First-principles data

Q: What does r2SCAN+rVV10//rev-vdW-DF2 give for the reaction PF2O* → PFO* + F* on Rh(100) (remark: the same calculation in rev-vdW-DF2 missed its lab check)?
A: The Ea from the adsorbed reactant is 0.97 eV.